{"formula": "Mo3S4Te4V", "sg": "No. 6", "xc": "rVV10", "DOS near E_F (about ±0.4 eV) [states/eV per atom]": 0.390}
{"formula": "Co2Ni5Pd7", "sg": "No. 156", "case": "Mn replacing Ni (Mn_{Ni}) (site 4 of 5), 20% Mn doping", "xc": "PBEsol", "DOS near E_F (about ±0.4 eV) [states/eV per atom]": 1.352, "spin polarization near E_F [%]": -49.77, "total magnetization of the cell [μ_B]": 12.35, "largest single-site spin moment (m_max) [μ_B]": 3.335}
{"formula": "AlB2-type NbB2", "sg": "P6/mmm", "case": "Ba substituting for Nb, 1 in 8", "xc": "HSE06", "DOS near E_F (about ±0.4 eV) [states/eV per atom]": 0.288}
{"formula": "Te2W", "sg": "No. 62", "xc": "OFR2", "DOS near E_F (about ±0.4 eV) [states/eV per atom]": 0.254}